Computed values

[r²SCAN+U shifted to the HSE06 gap] orthorhombic CrWO₄ [Cmmm, No. 65]: refractive index extrapolated to infinite wavelength = 2.55, ε_∞ = 6.48, index of refraction at 589 nm = 2.83, zero-frequency electronic birefringence Δn(0) = 0.230, 589 nm birefringence = 0.207, absorption threshold for vertical transitions at α = 1 μm⁻¹ = 1.90 eV
[DFT-r2SCAN] monoclinic RbNaCN₂ [P2/c, No. 13]: electron effective mass m_e* at 7° to [101̄] = 0.62 m_e, electron effective mass m_e* at 15° to [101] = 0.68 m_e, electron effective mass m_e* along the b direction = 0.74 m_e
[r²SCAN+rVV10] triclinic C₁₀H₁₆Li₄N₂O₁₀ [P1̄, No. 2]: conduction-band effective mass = 9.60 m_e
[DFT-r2SCAN] orthorhombic ScHf₂Pd₃ [Imma, No. 74]: wavelength of the dip in reflectivity = 420 nm, reflectivity at the dip wavelength = 24 %
[DFT-r2SCAN] monoclinic SrY₅S₆ [C2/m, No. 12]: principal component of the electric field gradient at the strontium site = -0.45 ×10²¹ V/m², η_Q(Sr) = 0.06, unsigned quadrupole coupling constant (QCC) of Sr = 3.34 MHz, highest Sr NQR frequency = 0.556 MHz
[DFT-r2SCAN] Li2PbGeSe2S2 [C2]: average Li Bader charge = 0.89 e, average Pb Bader charge = 1.08 e, average Ge Bader charge = 1.25 e, average Se Bader charge = -0.96 e, average S Bader charge = -1.10 e
[r²SCAN+rVV10] trigonal InCrTe₂ [P3̄m1, No. 164]: Te 5s-band center vs. E_F (occupied states) = -11.63 eV, n(Te 5p) per atom summed over filled states = 4.4, Te 5p-band center vs. E_F (occupied states) = -3.23 eV
[r²SCAN+rVV10] tetragonal RbAc₅Te₈ [I4̄, No. 82]: principal component of the electric field gradient at the rubidium site = 1.44 ×10²¹ V/m², η_Q(Rb) = 0.00, unsigned quadrupole coupling constant (QCC) of Rb = 4.66 MHz, highest Rb NQR frequency = 2.33 MHz
[r²SCAN+rVV10] orthorhombic Sr₅Al₂As₆ [Pbam, No. 55]: average Sr Bader charge = 1.41 e, average Al Bader charge = 1.83 e, average As Bader charge = -1.79 e
[r²SCAN+rVV10] monoclinic Li₂SrUTe₄ [P2/m, No. 10]: formation enthalpy = -1.3 eV atom⁻¹
[DFT-r2SCAN] orthorhombic Hf₂Cu₅Zn₅ [Pmmm, No. 47]: 400–700 nm absorption cross section per volume of a sphere in water in the small-particle limit = 21 μm²/μm³, 700–1350 nm absorption cross section per volume of a sphere in water in the small-particle limit = 4.6 μm²/μm³
[r²SCAN+rVV10 shifted to the HSE06 gap] monoclinic C₁₅H₁₀N₂O₂S [Cc, No. 9]: absorption threshold for vertical transitions at α = 1 μm⁻¹ = 4.26 eV, computed absorption onset relative to the band gap = 0.47 eV, absorption threshold for vertical transitions at α = 10 μm⁻¹ = 4.73 eV, direct contribution to the absorption coefficient at 589 nm = 0.00 per μm, ideal solar cell efficiency for a 0.5 μm thick absorber with direct absorption only = 0.1 %